compound; symmetry; system; method; conduction band minimum below the vacuum level [eV]
2H-aluminum phosphide(101̄0); -; top layer AlP, then AlP, from the bulk band edges; r2SCAN; 3.58
monoclinic LiNb₁₃O₃₃(100); C2/m, monoclinic; top layer half a layer of O, then Nb, O, half a layer of O, NbO, O, half a layer of O and NbO₂, from the bulk band edges; HSE06; 3.71
orthorhombic potassium aurate(010); Pmmm, orthorhombic; top layer half a layer of K, then AuO₂, from the bulk band edges; r2SCAN; 1.42
pseudocubic Si₃P₄(110); P4̄3m, cubic; top layer half a layer of SiP₂, then P, from the bulk band edges; r2SCAN; 4.96
monoclinic Y₂FeCrO₆(010); P2₁/c, monoclinic; top layer 2 O, then Y, from the bulk band edges; r²SCAN+U; 3.64
chalcopyrite BeGeP₂(110); -; top layer P, then BeGe, from the bulk band edges; HSE06; 4.19
La4N2Se3; C2/c; (101) surface, ending in N over LaSe, from the bulk band edges; HSE06; 2.30
monoclinic ZnNiP₄O₁₂(100); C2/c, monoclinic; top layer O (out of PO), then half a layer of Ni, O, P (out of PO) and O, from the bulk band edges; HSE06; 3.60
YO(OH); P21/m; (001) surface, ending in O over H, from the bulk band edges; HSE06; -0.21
rhombohedral In₆MoO₁₂(0001); R3̄, rhombohedral; top layer 3 O, then 3 O and 3 In, from the bulk band edges; r2SCAN; 4.54
orthorhombic Mg₃HgSe₄(110); Pmn2₁, orthorhombic; top layer HgSe, then MgSe, from the bulk band edges; r²SCAN+rVV10; 4.27
BaNi3V2O8(OH)2; R-3m; (01-12) surface, ending in H over half a plane of Ni and O, from the bulk band edges; HSE06; 2.31
monoclinic silver(II) oxide(101̄); P2₁/c, monoclinic; top layer O, then 2 Ag, from the bulk band edges; r2SCAN; 5.52
trigonal BaMgNiF₆(101̄0); P3̄1c, trigonal; top layer half a layer of Ba₂F₄, then MgNi, from the bulk band edges; r²SCAN+U; 1.49
α-cristobalite germanium dioxide(001); P4₁2₁2, tetragonal; top layer O, then Ge, from the bulk band edges; r2SCAN; 5.60
Cu2HgSiSe3S; Cm; (110) surface, ending in half a plane of Hg over Se, from the bulk band edges; HSE06; 4.15